Simulation summary

reaction CH3CH2OH* + Cl* → CH3CH2O* + HCl* on the Mo(110) surface by rev-vdW-DF2 (remark: this method missed its lab check) -> reaction barrier referenced to the separately adsorbed reactants 1.29 eV
gaseous MoMeCl3⁺, doublet, cation of: trichloro(methyl)molybdenum by ωB97X-D3(BJ) -> Mo–C distance 2.022 Å, minimum center–ligand bond length r(Mo–Cl) 2.152 Å, max. central atom-ligand distance d(Mo-Cl) 2.163 Å, min ∠C-Mo-Cl 103 deg, maximum C-Mo-Cl angle 106 deg, smallest Cl–Mo–Cl valence angle 109 deg
MoO(NH2) on Mo/N-terminated β-Mo2N(001) by r2SCAN+rVV10//rev-vdW-DF2 (remark: the same calculation in rev-vdW-DF2 missed its lab check) -> formation energy w.r.t. Mo(s) + NH3(g) + H2O(g) + H2(g) -1.94 eV
gaseous TaCpCl4⁻, doublet, anion of: tetrachloro(cyclopentadienyl)tantalum by ωB97X-D3(BJ) -> minimum center–ligand bond length r(Ta–C) 2.315 Å, max. central atom-ligand distance d(Ta-C) 2.441 Å, centre-to-ligand Ta–Cl distance 2.424 Å, smallest Cl–Ta–Cl valence angle 83 deg, ∠(Cl–Ta–Cl)_max 140 deg, minimum chlorine–tantalum–cyclopentadienyl angle 109 deg
slab model of the orthorhombic Pca21 ZrO2 (111) surface (free-standing, 3 cation layers), c as the polar axis, unpassivated by HSE06 on r2SCAN+rVV10 geometries (remark: not checked against measurements; the k-mesh can miss a band edge) -> bulk-referenced electron affinity (positive polarization face) 2.10 eV, χ (bulk CBM, P⁻ surface) 2.95 eV
(2×1)-reconstructed Si(100) surface with each dimer atom capped by one H, C atom (in C6H10; bonded to 2 C, and to Si of the surface; one of 2 alike) of reacted 3-hexyne (inserted into a surface Si-Si bond), surface coverage 0.85 nm⁻² by HSE06 ΔSCF on r2SCAN+rVV10 geometries (remark: other products may be lower) -> C 1s XPS binding energy referred to the vacuum level of the surface before adsorption and calibrated to a single measured peak 288.50 eV
Sc2Pt (Pnma), r2SCAN structure, axes b < a < c by HSE06 + Boltzmann transport with a constant mean free path (remark: not checked against measurements) -> orbital magnetoresistance with the field perpendicular to the current (three-axis average, field × mean free path = 100 T nm) 3.2 %, orbital magnetoresistance with the field perpendicular to the current (three-axis average, field × mean free path = 1000 T nm) 77 %, orbital contribution to the longitudinal magnetoresistance at Bλ = 100 T nm, averaged over x, y and z 1.5 %, orbital contribution to the longitudinal magnetoresistance at Bλ = 1000 T nm, averaged over x, y and z 25 %
gaseous RuI4, name: ruthenium tetraiodide by B2GP-PLYP-D3(BJ)//ωB97X-D3(BJ) (remark: not checked against measurements) -> VIE 7.95 eV, adiabatic ionization potential 7.98 eV
InGaZnO4 quenched into the amorphous state at 270 K ps⁻¹, O atom (bonded to 4 In; 3.27 Å from the defect) at an O vacancy (charge 0; the missing O was bonded to 2 In and 2 Zn; nearest metals In at 1.4 Å, Zn at 2.0 Å, Zn at 2.0 Å, Zn at 3.3 Å and Ga at 3.3 Å) by r2SCAN (remark: such values missed their lab check; a learned potential made the glass; the structure isn't a minimum in HSE06; includes a lasting rearrangement of the glass) -> ¹⁷O quadrupolar coupling constant C_Q 1.49 MHz, electric field gradient asymmetry parameter 0.51
the gas-phase dissociative ionization e⁻ + WHF2 → WF2 + H⁺ + 2 e⁻ by CCSD(T)//ωB97X-D3(BJ) (remark: not checked against measurements; a ground state's spin is unsure) -> thermochemical threshold at 0 K 16.11 eV
bimolecular gas-phase exchange TiF4 + Al(C2H5)3 → Ti(C2H5)F3 + Al(C2H5)2F by ωB97M-V//ωB97X-D3(BJ) (remark: not checked against measurements) -> enthalpy change at 298 K from the separated reactants to the singlet activated complex of step 2 of 2 -57.3 kJ mol⁻¹
methylated amorphous SiO2 (a model of SiOCH), with 2.8 Si-CH3 and 1.4 OH per nm², reaction O-[C4H12NSi]* + RuCp2 → O-Ru(C5H5)* + [C4H12NSi]C5H5 (RuCp2 = bis(cyclopentadienyl)ruthenium) at a full inhibitor layer of bis(dimethylamino)dimethylsilane (bound by SiMe2(NMe2)2 + H* → SiC4H12N* + C2H7N; 0.7 per nm²), 1.45 nm² cell, gas at 10 Pa by transition-state theory on optB88-vdW//r2SCAN+rVV10 (remark: not checked against measurements; a higher saddle may lie on the way; one patch of a glass that a learned potential made; the slab may have a lower form; with estimated vibrations) -> log10(r_net / s⁻¹) per site at 150 °C, competing reactions neglected -34.3, log10(r_net / s⁻¹) per site at 250 °C, competing reactions neglected -26.8, log10(r_net / s⁻¹) per site at 350 °C, competing reactions neglected -22.4
tetragonal (P42/nmc) ZrO2 with Al on 12.5% of the cation sites, Si on 6.25% of the cation sites and compensating vacancies on 3.12% of the O sites, stress-free, one quasi-random Zr26Al4Si2O62 cell by r2SCAN (remark: not checked against measurements) -> shortest lattice parameter of the pseudocubic cell 5.018 Å, b_pc (a_pc ≤ b_pc ≤ c_pc) 5.032 Å, max(a_pc, b_pc, c_pc) 5.199 Å
amorphous In-Ga-Zn-O (In:Ga:Zn = 1:3:2), O atom (bonded to 3 Ga and 1 Zn; to 3 Ga without the defect; 3.33 Å from the defect) at an O vacancy (charge +2; the missing O was bonded to 1 In, 1 Ga and 1 Zn; nearest metals Zn at 1.7 Å, Ga at 2.0 Å, In at 2.3 Å, Ga at 2.6 Å and Ga at 2.8 Å) by LAK on r2SCAN geometries (remark: such values missed their lab check; a learned potential made the glass; the sign means little, as η is near 1) -> ¹⁷O quadrupolar coupling constant C_Q 2.98 MHz
reaction Ni(iPr-dad)2* → Ni(iPr-dad)* + iPr-dad* on Al/Ni-terminated NiAl(110), iPr-dad: 1,4-diisopropyl-1,4-diazabutadiene by RPBE//rev-vdW-DF2 (remark: this method puts whole depositions too far uphill) -> reaction energy at infinite separation of the adsorbed species -0.82 eV
substrate-free TiO2 film (tetragonal rutile, P42/mnm) with (100) orientation and 8 layers of cations, zero adsorbate coverage by HSE06 on r2SCAN+rVV10 geometries (remark: not checked against measurements; the k-mesh can miss a band edge) -> χ (bulk CBM, two-surface average) 5.08 eV
fluorine atom adsorbed on the Si termination of NiSi2(111), fluorine in the energetically favored site, area density 2.0 nm⁻² by rev-vdW-DF2 -> frozen-host frequency of the lowest-lying of the three vibrational modes of the fluorine atom 86 cm-1, middle of three vibrational eigenfrequencies with only the F atom free to move 98 cm-1, highest of three vibrational eigenfrequencies with only the F atom free to move 611 cm-1
amorphous Ga-Zn-O with Ga:Zn = 1:1, Ga atom (bonded to 5 O at 1.87 to 2.00 Å), pristine structure from quench run 2 by LAK on r2SCAN geometries (remark: such values missed their lab check; a learned potential made the glass) -> ⁷¹Ga quadrupole coupling constant (C_Q) 18.7 MHz
reaction [Hg(OH)(H2O)2]⁺(aq) ⇌ [Hg(OH)2(H2O)](aq) + H⁺(aq) by DLPNO-CCSD(T)/CBS//B3LYP-D4 plus ωB97M-V/SMD solvation with no outer waters and a literature proton hydration energy (remark: the same calculation in ωB97M-V/SMD missed its lab check; the method's mean absolute error on like measurements is 4.4 log units) -> dissociation constant (pKa, 25 °C) -1.6
HCHO* dissociation into CH2* and O* on the Si-terminated C49-TiSi2(021) surface (a < c < b) by harmonic transition-state theory on RPBE//rev-vdW-DF2 -> log10 of the site-normalized backward rate constant in s⁻¹ at unit coverages, 300 °C -2.9, reactive sticking coefficient at 300 °C (log10) -0.6
monoclinic HfO2 (No. 14), Al_{Hf}-F_{O} associate, charge +1, spin 1/2, on the O site with 3 Hf at a mean 2.08 Å, about C1 symmetry, nucleus: F with 2 Hf at 2.21 Å and 1 Al at 2.35 Å, part of the defect, 2.63 Å from the atom with the most spin by r2SCAN on HSE06 geometries (remark: a lower, rearranged state exists; in a test radical the isotropic part was over 25% off the all-electron value) -> Fermi contact hyperfine constant for ¹⁹F -0.80 MHz, anisotropic hf coupling A_aniso of ¹⁹F (A∥ = A_iso + 2A_aniso) 9.66 MHz
interstitial O at the Σ5 (210)[001] symmetric tilt grain boundary in fcc Cu, 1 O per 0.14 nm² of GB, tension ⊥ GB, 0 K, fixed lateral cell, 30-site bicrystal, min. lateral size 3.6 Å, GB–GB distance 12 Å by PBEsol (remark: not checked against measurements) -> last normal stress before it first gives way 6.6 GPa
perovskite SrTiO3 with 3 Ba for Sr in 4 formula units, lowest arrangement found, (001) film clamped to the lattice of SrVO3, space group P4mm, pseudocubic axes a ≤ b by LDA (remark: the same calculation in PBEsol on the r2SCAN+rVV10 structure missed its lab check; functionals give different forms of the perovskite cell; for one orientation of the dopants) -> optical relative permittivity parallel to a 6.18, optical dielectric constant along the b axis 6.18, high-frequency dielectric constant along c 5.22
gas-phase dissociative ionization e⁻ + SeMe(SH) → Se(SH)⁺ + CH3 + 2 e⁻ by CCSD(T)//ωB97X-D3(BJ) (remark: not checked against measurements; a ground state's spin is unsure) -> thermochemical threshold at 0 K 11.48 eV
amorphous In-Ga-Zn-O (In:Ga:Zn = 1:2:1), O atom (bonded to 2 In and 2 Zn; 3.56 Å from the defect) at an O vacancy holding one H (charge -1; as H on metal; the missing O was bonded to 3 Ga; nearest metals In at 1.6 Å, Zn at 1.7 Å, In at 2.6 Å, Ga at 2.7 Å and Zn at 3.9 Å) by r2SCAN (remark: not checked against measurements; a learned potential made the glass; metals trap two of the electrons, and in HSE06 such forms are almost never as stable as charge +1; without the cell's charged background, about 0.2 eV higher per unit of positive charge; with the core hole its sign may differ) -> initial-state O 1s core-level shift (CLS) from the mean O binding energy in the defect-free film -0.11 eV, initial-state ΔBE(O 1s) vs. the same atom without the defect -0.15 eV
the gas-phase dissociative electron attachment e⁻ + Ni(MeCp)2 → Ni(MeCp)⁻ + MeCp by PBE0-D3(BJ)//ωB97X-D3(BJ) (remark: not checked against measurements; a ground state's spin is unsure) -> thermochemical threshold at 0 K 2.74 eV
beta-Si3N4, B_{Si}-Si_{N} associate, most favourable atomic arrangement for each defect charge by DD-r2SCAN (remark: not checked against measurements) -> E(2+/+) - E_VBM 2.03 eV, ∂(ε(+2/+1) − E_VBM)/∂P 11 meV/GPa, pressure coefficient of E_C − ε(+2/+1) 3 meV/GPa
elementary step CH3N(CH2)CHCN(CH3)CH3* + * → CH3N(CH)CHCN(CH3)CH3* + H* on Co(0001) by harmonic transition-state theory on rev-vdW-DF2 (remark: this method missed its lab check on barriers) -> 200 °C forward rate constant, log10(k/s⁻¹) 8.8, 300 °C forward rate constant, log10(k/s⁻¹) 9.6, 400 °C forward rate constant, log10(k/s⁻¹) 10.1, log10 of the site-normalized backward rate constant in s⁻¹ at unit coverages, 300 °C 7.9
180° domain wall parallel to (10-10) in BeO (wurtzite, P6_3mc), IDB* (zigzag) inversion domain wall, biaxial strain +4% normal to the polar axis by r2SCAN+rVV10 (remark: this method missed its lab check) -> expansion perpendicular to the domain wall 3 pm
amorphous In-Ga-Zn oxide (In:Ga:Zn = 2:1:2), Zn atom (neighbours O at 1.91, 1.96, 2.11 and 2.13 Å; H at 1.68 Å; nearest metal Ga at 2.89 Å; 1.68 Å from the defect) at interstitial H (charge 0; as H on metal; nearest metals Zn at 1.7 Å, Ga at 2.0 Å, In at 2.9 Å, In at 3.0 Å and Ga at 3.2 Å) by r2SCAN (remark: a learned potential made the glass; the structure isn't a minimum in HSE06; the isotropic part lacks core polarization; this form is never the stable one in HSE06) -> ⁶⁷Zn isotropic hyperfine parameter A_iso -11.1 MHz, ⁶⁷Zn hyperfine principal value (smallest in magnitude) 10.1 MHz, intermediate-magnitude principal value of the ⁶⁷Zn hyperfine tensor -14.3 MHz, largest-magnitude principal value of the ⁶⁷Zn hyperfine tensor -29.0 MHz
cleavage of the Sn–O bond of the tin silicate cluster model Sn(OH)3-OSi(OH)3 by OH⁻ in water, microsolvated by 3 additional H2O, c(etchant) = 1 mol/L, bond hydrolysis by ωB97M-V/C-PCM//B3LYP-D4 (remark: this method missed its lab check; no saddle was found, so a constrained structure stands in for it; includes the metal's uptake of water; the metal may hold too few waters; forms with a further bridge, which can be much lower, were left out) -> ΔG(separated reactants → TS) at 25 °C for Sn–O rupture -80.1 kJ mol⁻¹
reaction WCl5* + Si* → WCl4* + SiCl* on the W(110) surface by r2SCAN+rVV10//rev-vdW-DF2 (remark: the same calculation in rev-vdW-DF2 missed its lab check; a lower minimum lies just before the saddle; only an estimate, as no saddle converged) -> reaction barrier referenced to the separately adsorbed reactants 0.89 eV